First-principles data

Compound; Symmetry; System; Theory; Remark; E_vac − E_VBM [eV]
Ca2CdO3; -; (001) film, ~10 Å thick ({110} of the parent cubic lattice), outermost Ca replaced by Sr; PBEsol+D4; -; 2.76
Ca2AuO2Br; R-3m; (11-20) facet, 3.8 Å thick; WC; -; 4.13
Sr2CaI6; -; Se dopant on an I site (next to 2 Ca and 1 Sr) in a sheet, 1 in every 18 substituted; HSEsol; -; 7.05
CdZn2SeTe2; I-4m2; (100) facet, 10.7 Å thick; r2SCAN; -; 5.43
CsIO3; Pmn21; (100) facet, 13.1 Å thick; r2SCAN; -; 6.42
Ta2InSe2S2; Imm2; (100) surface, 6.8 Å film; TM; -; 4.38
RaSr2F6; I4/mmm; (100) surface, 6.3 Å film; HLE16; -; 7.75
MoSn2O6; P42/mnm; (001) facet, 4.9 Å thick; HSE06; -; 5.72
W2SeTe3; Cm; sheet, 2-layer stack; MVS; doubtful; 4.61
KLiS; P63/mmc; (11-20) facet, 10.4 Å thick; LDA; -; 4.52
NpOI; P4/nmm; sheet, 1 layer; LDA+U; -; 4.73
HfS2; Fd-3m; (001) surface, 12.8 Å film; HLE17; -; 7.30
Ge3Si2; I41/amd; (001) facet, H-passivated thin film, t = 20.9 Å; LDA; -; 4.63
LiC2HO2; P-1; (010) facet, 9.4 Å thick; SCAN; -; 6.67
CsRbIn2O2; Cm; (010) facet, 7.1 Å thick; r2SCAN; doubtful: the cells may differ in a second way, such as a distortion that only some of them made, so their differences needn't come from the stated change; 3.42
GeSiO4; P-421m; (001) facet, 11.2 Å thick; HSE06@PBE; -; 7.74
Cd5STe4; Imm2; (100) facet, 9.0 Å thick; HISS; -; 6.20
Zr2NiS4; Cm; (010) facet, 7.3 Å thick; SG4; -; 4.62
BaAl2S4; I422; (100) surface, 11.5 Å film; HSE06; -; 6.83
In2GaAl2As5; C2; (100) facet, 9.2 Å thick; HSE06; -; 4.91
FrK2NbO4; I-42m; (100) facet, 6.5 Å thick; HSE06; -; 5.84
MgPSe3; -; S dopant on a Se site in a sheet, 1 in every 24 substituted; SCAN+rVV10; -; 6.29
NaIBr2; P63/mmc; (11-20) surface, 11.5 Å film; SCAN+rVV10; -; 6.16
TiMn2S6; -; neutral Mn vacancy in a sheet, cell size N_atoms = 27; HISS; doubtful; 6.39